DFT results

## Y3C2 [R-3m, No. 166], pressurized to 1.5 GPa
r2SCAN results
DOS near E_F (about ±0.2 eV): 0.282 states/eV per atom

## PdTe5 [C2/m, No. 12], (001)-plane biaxial strain: -2%
r2SCAN results
DOS near E_F (about ±0.2 eV): 0.175 states/eV per atom
strain energy: 3.881 meV atom⁻¹
⟨σ_∥⟩ (tension positive): -1.076 GPa

## RuAu2O5 [I4mm, No. 107]
r2SCAN-L results
DOS near E_F (about ±0.2 eV): 0.248 states/eV per atom

## MnNi5 [Cmmm, No. 65]
PBEsol results
DOS near E_F (about ±0.2 eV): 1.177 states/eV per atom
spin polarization near the Fermi level: -20.14 %
largest atomic spin magnetic moment: 3.071 Bohr magnetons

## Y2P [P4/nmm, No. 129]
vdW-DF-cx results
DOS near E_F (about ±0.2 eV): 0.717 states/eV per atom

## CoNiP [P4/nmm, No. 129], biaxially strained by +3% in the (100) plane, cell otherwise fixed
HSE06 results
remark: doubtful: the average over energy may be far from the value at the Fermi level itself, and can even change the other way
DOS near E_F (about ±0.2 eV): 0.084 states/eV per atom

## Fe4Ni3 [I4/mmm, No. 139], -3.6% strain along the [001] axis, no transverse cell relaxation
PBEsol results
remark: doubtful: the average over energy may be far from the value at the Fermi level itself, and can even change the other way
DOS near E_F (about ±0.2 eV): 0.986 states/eV per atom
spin polarization near the Fermi level: 1.62 %

## Hf6InBi [Pm-3], on the lattice of Ti6InBi
r2SCAN+rVV10 results
DOS near E_F (about ±0.2 eV): 0.963 states/eV per atom

## Mg6SnAl [P4/mmm, No. 123]
LDA (VWN) results
DOS near E_F (about ±0.2 eV): 0.422 states/eV per atom

## ScNbCN [P-6m2, No. 187]
PBEsol results
DOS near E_F (about ±0.2 eV): 0.368 states/eV per atom

## NiSi2P3 [Imm2], +1.5% uniaxial strain along [001]
rMS-RPBEl results
DOS near E_F (about ±0.2 eV): 0.203 states/eV per atom

## BaRu2Ge2 [Fddd, No. 70], (010)-plane biaxial strain: +3%
vdW-DF-cx results
DOS near E_F (about ±0.2 eV): 0.298 states/eV per atom

## ScRhSnAl4 [P4/mmm, No. 123], lattice fixed to that of ScRhGaAl4
MS0 results
DOS near E_F (about ±0.2 eV): 0.318 states/eV per atom

## Pt5Ag [P4/mmm]
r2SCAN results
DOS near E_F (about ±0.2 eV): 1.335 states/eV per atom

## Sc2Ag2Cu2CdIn [P-4m2]
HSE06 results
DOS near E_F (about ±0.2 eV): 0.415 states/eV per atom
Voigt–Reuss–Hill shear modulus: 30.88 GPa
Hill-averaged Young's modulus: 83.26 GPa
c11: 152.2 GPa
c12: 37.03 GPa
c13: 85.27 GPa

## IrSn2 [Fm-3m, No. 225], (110)-plane biaxial strain: +0.75%
r2SCAN results
DOS near E_F (about ±0.2 eV): 0.406 states/eV per atom
Fermi velocity averaged over the Fermi surface: 7.944 10⁵ m/s
strain energy: 0.753 meV atom⁻¹
⟨σ_∥⟩ (tension positive): 0.959 GPa

## Sn7Si2C [R3m, No. 160]
LDA results
DOS near E_F (about ±0.2 eV): 0.267 states/eV per atom

## Ca5Pb4Al [P4/mmm]
HSE06 results
DOS near E_F (about ±0.2 eV): 0.328 states/eV per atom

## Ta3Pd [Cmmm], at 12 GPa
PBEsol results
DOS near E_F (about ±0.2 eV): 0.855 states/eV per atom
Fermi velocity averaged over the Fermi surface: 4.433 10⁵ m/s

## V3Pd2Pt [P4/mmm]
MS-PBEl results
DOS near E_F (about ±0.2 eV): 0.749 states/eV per atom

## CoReSe4 [Cmmm, No. 65]
LDA+U results
DOS near E_F (about ±0.2 eV): 0.762 states/eV per atom

## TaNb6 [I4/mmm]
PBEsol results
DOS near E_F (about ±0.2 eV): 1.499 states/eV per atom
Voigt–Reuss–Hill shear modulus: 32.52 GPa
Hill-averaged Young's modulus: 92.18 GPa
c11: 265.3 GPa
c12: 143.6 GPa
c13: 146.4 GPa

## hcp Hf [P63/mmc, No. 194]
WC results
DOS near E_F (about ±0.2 eV): 0.825 states/eV per atom
Fermi velocity averaged over the Fermi surface: 3.509 10⁵ m/s

## Pd3InSn2 [P-6m2, No. 187], pressurized to 4 GPa
LAK results
DOS near E_F (about ±0.2 eV): 0.412 states/eV per atom